DFT results

Compound; Case; Functional; Remark; Core-level N 1s binding-energy shift (relative to N bonded to 2 C and Ta in gaseous Ta(NMe2)5, a mean over 5 such atoms, after adding the adsorbate-free surface's work function) [eV]
bare, unpassivated NiSi(010) (space group No. 62, Pnma setting, b shortest); "N atom (in C8H24N4Ta; bonded to 2 C and Ta, and to Si of the surface) of reacted Ta(NMe2)5 (split into C8H24N4Ta (on Ni and Si) and C2H6N (on Ni and Si)), adsorbed at an areal density of 0.44/nm²"; RPBE ΔSCF on r2SCAN+rVV10 geometries; "not checked against measurements; the thin slab distorts; the surface is metastable, as it has a lower form; other products may be lower"; 1.41